First-principles data

compound, case, theory, remark, result
bare TiN(100), "C atom (in C9H17N2Zr; bonded to 3 H and N; one of 4 alike) of the adsorbed product of the step ZrCp(NMe2)3 → Zr(C5H5)(NMe2)2* + NMe2*, coverage 0.86 per nm²", r2SCAN on r2SCAN+rVV10 geometries, the program warned about the relaxation's electronic state; the product may have lower forms; the hole is probably overscreened in this small cell, "Bader charge of C (with the core hole, counting its charge) -0.79 e; adsorbate's gain of Bader electrons with the core hole (which overstates the charge transfer) 0.70"
fourth transition state in the aqueous cleavage of the Si-O bond of SiF3-OSi(OH)3 (a cluster model of SiO2) by HF, "6 further explicit waters, etchant at 1 mol/L, associative path; at this point: Si-O breaks and H transfer", B3LYP-D4/C-PCM, -, Si-O distance (bond to the leaving group) 2.797 Å; magnitude of the imaginary frequency 47 cm-1
amorphous In-Ga oxide (In:Ga = 1:2), "O atom (bonded to 2 In and 2 Ga; 3.37 Å from the defect) at interstitial H (charge +1; as a hydroxyl; nearest metals Ga at 2.3 Å, In at 2.6 Å, In at 2.6 Å, Ga at 2.7 Å and Ga at 2.7 Å)", r²SCAN, "not checked against measurements; a learned potential made the glass; without the cell's charged background, about 0.2 eV higher per unit of positive charge; with the core hole its sign may differ", initial-state O 1s binding-energy shift (relative to its element's mean in the defect-free film) 0.35 eV; initial-state O 1s binding-energy shift (relative to the same atom without the defect) -0.04 eV
TeO2 in the amorphous state, "reaction Te-O + H2O → Te-OH + H-O of one molecule with one Te-O bond, at one 2.13 Å bond picked for a low transition state, with the attacked Te bonded to 4 O, and the leaving O to 2 Te at an angle of 112° to the bond", r2SCAN+rVV10, "barely checked against measurements; a learned potential made the glass; other bonds change too; probably about 0.2 eV too low, to judge by coupled cluster on molecules; includes the molecule's move from another atom, where it may react more easily; a higher saddle may lie on the way", activation barrier (from the molecule's lowest state beside the bond) 0.66 eV
bare Ta(110) surface, "ordered monolayer of the thiol C18H38S (R-SH → RS* + ½ H2, R = octadecyl), 3.72 molecules per nm², 2 per cell", rev-vdW-DF2, this kind of calculation missed its lab check, "monolayer thickness (from the uncoated surface's top atom to the molecules', not counting H) 17.3 Å"
gas-phase ion-pair formation e⁻ + AsH(NEtMe)2 → As(NEtMe)2⁺ + H⁻ + e⁻, -, ωB97M-V//ωB97X-D3(BJ), not checked against measurements, thermochemical threshold energy at 0 K 7.81 eV
shorted FeCAP made of (001)-oriented Pca21 Hf0.5Zr0.5O2 and W(110) electrodes, "8 cation planes thick, ordered alloy, bcc W strained to fit the film, abrupt single-domain model, polarization counted from cubic fluorite, with 1/2 F added for each outermost cation at its top interface, at the bottom electrode", PBEsol with a finer k-mesh on r2SCAN+rVV10 geometries, the same calculation in r2SCAN+rVV10 missed its lab check; includes any change in the interface's bonding, change in the electron barrier on polarization switching (pointing away from the electrode minus toward it) -0.39 eV
OH-terminated anatase TiO2(001) (4.7 terminal OH nm⁻²), "Si atom (in C4H13N2Si; bonded to H and 2 N, and to O of the surface) of the adsorbed product of the step O-H* + SiH(NMe2)3 → O-SiH(NMe2)2* + HNMe2, coverage 0.78 per nm²", PBEsol ΔSCF on r2SCAN+rVV10 geometries, "its lab check passed, but had no case like this; the real surface's full reconstruction is left out; the product may have lower forms", "core-level Si 2p3/2 binding energy (from the vacuum level of the adsorbate-free surface, calibrated to one measured line) 106.71 eV"